First-principles data

Formula; Symmetry; Method; R2SCAN gap with the coupling [eV]
antiperovskite Sr3GeO; Pnma; r²SCAN with spin–orbit coupling; 0.53